Simulation summary

bare anatase TiO2(101), surface Ti atom (bonded to 4 O, and to F of the adsorbate; 0.8 Å below the adsorbate-free surface's top heavy atom) beside reacted MoF6 (split into F5Mo (on O and Ti) and F (on Ti)), coverage 0.86 per nm² / HSE06 ΔSCF on r²SCAN+rVV10 geometries (remark: its lab check passed, but had no case like this; other products may be lower; less sure, as electrons probably drifted into a level that the hole pulls down; less sure for a transition metal in a compound) / binding energy offset of the titanium 2p3/2 photoemission peak from the substrate's own peak: 0.13 eV
clean TiN(100) surface, surface Ti atom (bonded to 5 N, and to F of the adsorbate; 0.1 Å above the adsorbate-free surface's top heavy atom; one of 2 alike) beside reacted octafluorocyclobutane (split into C4F6 (on Ti) and 2 × F (on Ti)), surface concentration Γ = 0.86 nm⁻² / r²SCAN ΔSCF on r²SCAN+rVV10 geometries (remark: its lab check passed, but had no case like this; other products may be lower) / binding energy offset of the titanium 2p3/2 photoemission peak from the substrate's own peak: 0.83 eV / initial-state contribution to the Ti 2p3/2 core-level shift relative to the substrate peak: 0.80 eV / ΔBE_final(Ti 2p3/2) vs. substrate peak: 0.03 eV